LAK with a full core hole on r2SCAN geometries predicts that an O atom (neighbours In at 2.02 Å (which has 5 O), In at 2.08 Å (6 O), In at 2.09 Å (5 O)) in amorphous In-Ga oxide (In:Ga = 1:1) (defect-free, quenched sample 6, 1 eV broadening, energy scale calibrated to ZnO's measured peak) (remark: not checked against measurements; a learned potential made the glass) has an O K-edge XANES peak height (absolute cross section, peak 1 of 3) of 1.14 Mb, an O K-edge absorption cross section at the 2nd of 3 peaks of 0.63 Mb and an oxygen K-edge X-ray absorption cross section at peak 3 of 3 of 0.81 Mb. r2SCAN+rVV10 predicts that a free-standing (101) film of 6 cation layers cut from tetragonal (P42/nmc) Hf0.5Zr0.5O2 (indexed on a 3.6 × 3.6 × 5.2 Å cell, Hf and Zr in alternate planes, bare, doped with 2 Nd for Hf and 1 O vacancy per 45 Å² cell, dopants in the middle layers) (remark: not checked against measurements; includes the doped film's leaving its phase) has an average effective coordination number of Nd of 7.7, an average nearest-neighbor bond length of Nd of 2.417 Å, an average Bader charge on the neodymium atoms of 2.19 e, a closest Nd···Nd contact distance of 3.68 Å, a minimum distance r_min from Nd to the O vacancy site of 4.03 Å and an average change in host bond vectors far from the dopant sites of 0.51 Å. r2SCAN+rVV10//rev-vdW-DF2 predicts that COOH on Cp-precovered Mo(321) (2.4 Cp/nm²) (surface cell area 1.67 nm²) (remark: the same calculation in rev-vdW-DF2 missed its lab check on clean surfaces; the layer has a lower arrangement that the search missed) has a formation energy referenced to gas-phase H2O, CH4 and H2 of 0.74 eV. HSE06 on r2SCAN geometries gives a Ga atom (bonded to 5 O at 1.84 to 2.25 Å) in amorphous gallium-zinc oxide (2:1 Ga:Zn) (defect-free, melt-quenched sample 4) (remark: such values missed their lab check; a learned potential made the glass) a ⁷¹Ga quadrupolar coupling constant C_Q of -9.8 MHz. r2SCAN+rVV10 gives a surface O atom (bonded to Si, and to Zr of the adsorbate; accepting an H bond from N; level with the adsorbate-free surface's top heavy atom) beside intact adsorbed ZrCl4 on OH- and NH-covered beta-phase Si3N4(0001) (6.0 and 6.0 per nm², respectively) (adsorbed at a surface density of 0.67 × 10¹⁴ per cm²) (remark: the surface is metastable, as it has a lower form; a bond of the surface opens) an O-Si bond distance of 1.63 Å, a d(O–Zr_ads) of 1.98 Å and a H···A hydrogen-bond length (accepted from N) of 1.87 Å. HSE06 hybrid DFT gives the V_{Ge}-F_{i} associate in germanium-I (at the measured lattice, charge 0, spin 1/2, about Cs symmetry, nucleus: Ge with 4 Ge at 2.44 to 2.46 Å, 4.03 Å from the atom with the most spin, mean of 2 alike) (remark: sensitive to the k-mesh; the isotropic part lacks core polarization) a smallest-magnitude principal value of the ⁷³Ge hyperfine tensor of -15.3 MHz, an intermediate-magnitude principal value of the ⁷³Ge hyperfine tensor of -15.8 MHz and a germanium-73 hyperfine interaction along the principal axis of strongest coupling of -20.8 MHz. r2SCAN meta-GGA predicts that a Ga atom (bonded to 4 O; 3.18 Å from the defect) at an O vacancy with one H 3.4 Å away (charge -1; as H on metal; the missing O was bonded to 2 Ga and 2 Zn; the metals nearest to the vacant site are Zn at 1.3 Å, Zn at 1.6 Å, Ga at 2.3 Å, In at 2.8 Å and Ga at 3.2 Å) in InGaZnO4 quenched into the amorphous state at 3 K ps⁻¹ (remark: such values missed their lab check; a learned potential made the glass; it may ionize in a larger cell; metals trap two of the electrons, and in HSE06 such forms are almost never as stable as charge +1) has a ⁷¹Ga quadrupolar coupling constant C_Q of 21.0 MHz and an electric field gradient asymmetry parameter of 0.76. rev-vdW-DF2 gives the band of the bend of OH bonded to Si (mixed with the Si-O stretch of OH bonded to Si; 2 modes per cell) at the reacting site before the step O-SiMe3* + ZnEt2 → O-ZnEt* + SiMe3Et (earlier: SiMe3(NMe2) binds at O-H and loses NMe2 as HNMe2) on SiO2(101) (α-cristobalite, 4.9 single silanols/nm²) (cell area 1.6 nm²) (remark: not checked against measurements) an infrared intensity per cell for polarization perpendicular to the surface of 210 km/mol. RPBE on r2SCAN geometries gives Cu-site Sb in amorphous Cu50Zr50 (averaged over the different sites) (remark: not checked against measurements; a learned potential made the glass; only 2 sites gave a value; sites were chosen for an easy hop of the host's atom) an attractive interaction energy with a neighbouring Cu vacancy (negative if repulsive) of 0.37 eV. HSE06 hybrid DFT gives Au on Si's site next to Bi on Si's site in diamond cubic Si (Fd-3m) (net spin 0 μB at charge 0 and 1 μB at charge -1) (remark: the spin is unsure; such energies were too low in their lab check) a vertical emission energy for radiative capture of an electron by the defect in charge state 0 of 0.30 eV, a vertical excitation energy from the defect level to the CBM, initial charge state -1 of 0.53 eV, a photon energy of vertical emission on hole capture at charge -1, if radiative of 0.61 eV and an E_abs for hole photoemission to the valence band from q = 0 (vertical) of 0.83 eV. ωB97X-D3(BJ) gives an intermediate of the gas-phase protolysis Pt(CH3)3Cp + HI → Pt(CH3)2CpI + CH4 (singlet spin state, no reacting bonds other than Pt–C (old) and H–C (new)) a length of the Pt–C bond that is cleaved in the reaction of 2.50 Å, a Mayer bond index of the Pt-C bond that the reaction cleaves of 0.37, a length of the H–I bond that is cleaved in the reaction of 2.74 Å, a Mayer bond index of the H-I bond that the reaction cleaves of 0.14, a separation of the platinum and iodine atoms between which the reaction forms a bond of 3.78 Å and a Pt–I Mayer BO (bond made in the reaction) of 0.16. GGA-PBEsol gives a single indium atom on the (100) face of palladium (remark: the same calculation in r2SCAN+rVV10 missed its lab check on barriers) a ΔE_hop, easy direction of 0.665 eV and an adatom–substrate atom exchange barrier of 0.957 eV. r2SCAN-D4/SMD//B3LYP-D4 gives the rupture of the Si–N linkage of Si(NH2)(OH)2-NHSiH3, a molecular model of silicon nitride, by F⁻ together with NH4⁺ in aqueous medium (1 M pre-complexed etchant, +3 explicit H2O, associative route) (remark: this method missed its lab check; probably overstates the barrier, as another protonated group would leave first; ωB97M-V's Si-N barriers are far below those from measured etch rates) a Gibbs free energy barrier at 25 °C (largest rise from the reactants or any preceding minimum, including off-path minima) of 51.7 kJ mol⁻¹ and a log10(k_Eyring/s⁻¹) per bond at 25 °C with 1 mol/L pre-associated etchant of 3.7. r2SCAN meta-GGA predicts that a freestanding nanowire (growth direction [10-10], diameter 0.48 nm) of Re (rhenium) (P63/mmc, #194) (6 atoms per unit cell) (remark: this method missed its lab check on elements' work functions; magnetic here, unlike the bulk, perhaps spuriously) has a workfunction ϕ of 4.23 eV. r2SCAN meta-GGA predicts that the point defect Bi_{B} in BN (boron nitride) (F-43m, #216) has a shortest Bi–N bond length, q = +2 of 1.93 Å, a distance of the Bi atom from the lattice site, charge +2 of 0.01 Å, a shortest Bi–N bond length, q = +1 of 1.97 Å, a distance of the Bi atom from the lattice site, charge +1 of 0.01 Å, a shortest Bi–N bond length, q = 0 of 2.03 Å and a distance of the Bi atom from the lattice site, charge 0 of 0.01 Å. HISS predicts that Pt on Ti's site in rutile TiO2 (P42/mnm) (net spin 1 μB at charge +1 and 0 μB at charge 0) (remark: depends on the cell's size; such values missed their lab check) has a Franck–Condon relaxation energy in charge state +1 after a vertical transition from charge state 0 of 0.91 eV, a Huang–Rhys factor for lattice relaxation after the charge-state change 0 → +1, evaluated in charge state +1 of 22, an effective vibrational energy ħΩ of the charge +1 state along the +1/0 configuration coordinate of 35 meV, a Franck–Condon relaxation energy in charge state 0 after a vertical transition from charge state +1 of 1.15 eV, a Huang–Rhys factor for lattice relaxation after the charge-state change +1 → 0, evaluated in charge state 0 of 28 and an effective vibrational energy ħΩ of the charge 0 state along the +1/0 configuration coordinate of 36 meV. RPBE gives a regular Si-O bond near the interface of SiO2 on the polar faces of GaN (1.4 Å into the amorphous SiO2 from interface 2, the N face, (000-1), of GaN against SiO2, total charge 0, reaction: Si-O + H2 → Si-H + H-O) (remark: one path at one site in one model; the bonds that change differ from those named; may include a change elsewhere in the stack; not checked against measurements) an EIS − E(site⁰) − E(H2, gas) of 0.20 eV, a saddle-point energy relative to the neutral site and H2 at infinite separation of 3.11 eV and an energy change from the isolated neutral site and gaseous H2 to the final state of 1.80 eV. RPBE//rev-vdW-DF2 gives Ni(TMEDA)Cl2* + AlI2* → Ni(TMEDA)Cl* + AlClI2* on Al-terminated NiAl(100) (tmeda: tetramethylethylenediamine) (remark: this method puts whole depositions too far uphill; an adsorbate has partly split) a reaction energy with each species adsorbed separately of -0.46 eV. r2SCAN+rVV10 predicts that an N atom (bonded to 2 C and Hf, and to Al of the surface; one of 3 alike) of intact adsorbed Hf(NMe2)4 on bare AlN(10-10) (coverage 0.59 per nm²) (remark: partly dissociated, with a bond stretched by over 18%) has a min. N-C bond distance of 1.46 Å, a longest N–C bond length of 1.47 Å, a N-Hf bond distance of 2.50 Å, a N–Al(surf) bond length of 1.93 Å and a vertical distance above the highest heavy atom of the adsorbate-free surface of 1.9 Å. r2SCAN ΔSCF on r2SCAN+rVV10 geometries gives a C atom (bonded to 3 H and N; one of 4 alike) of intact adsorbed SiH2(NMe2)2 on uncovered (111) face of copper (adsorbed at a surface density of 1.14 × 10¹⁴ per cm²) (remark: not checked against measurements; the hole is probably overscreened in this small cell) a core-level C 1s binding-energy shift (relative to C bonded to 3 H and N in gaseous SiH2(NMe2)2, after adding the adsorbate-free surface's work function) of -0.44 eV and a final-state (screening) part of the C 1s shift (relative to C bonded to 3 H and N in gaseous SiH2(NMe2)2, after adding the adsorbate-free surface's work function) of -1.76 eV. r2SCAN meta-GGA gives cleavage through a sheet of F on Si sites in the (001) plane of MoSi2 (I4/mmm) (C11b structure, 2.44 F per nm² or 1 per 4 primitive cells of the plane, neutral cell, cut between atomic planes 1.33 Å apart, with Si outermost on both sides, with F on the relaxed surface after cleaving) a QTAIM atomic charge q(F) of -0.73 e, a minimum F-Mo distance of 2.209 Å and a F height above the topmost host atom of 0.24 Å. ωB97M-V//r2SCAN+rVV10 predicts that the ligand transfer O* + Hacnac → O-H* + acnac* (acnac = 4-iminopent-2-en-2-olate), which hands acnac to a top Ga atom (originally bonded to 3 O) on bare (010) face of beta-phase Ga2O3 (1.37 nm² surface cell) (remark: not checked against measurements; the surface is metastable, as it has a lower form) has a pre-reaction adsorption energy, negative for a bound state of -2.64 eV, an E(product) − E(separated reactants) of -3.06 eV and an energy change of reaction from isolated reactants to product, with the surface in its lowest-energy structure found of -4.01 eV. r2SCAN+rVV10 predicts that a shorted parallel-plate capacitor made of (0001)-oriented WZ Al0.67Sc0.33N and (111)-oriented, titanium-terminated TiN electrodes (8 cation planes thick, ordered alloy with zigzag chains of the rarer cation, rock-salt TiN strained to fit the film, abrupt single-domain model, with 1 N removed and 1 O added for each outermost cation at its top interface, polarized away from the top interface, planes counted from the interface that the polarization points away from) (remark: not checked against measurements; the electrode is strained by up to 5.6%) has a local cation–anion polar displacement normal to the interface at cation plane 8 of 0.55 Å. DD-PBE0 on HSE06 geometries predicts that the F_{O}-Lu_{Hf} associate in baddeleyite-type hafnia (charge +1, spin 1/2, on the O site with 3 Hf at a mean 2.08 Å, about C1 symmetry, nucleus: Lu with 6 O at 2.14 to 2.38 Å and 1 F at 2.22 Å, part of the defect, 2.38 Å from the atom with the most spin) has a local spin population from Voronoi analysis of 0.003 electrons.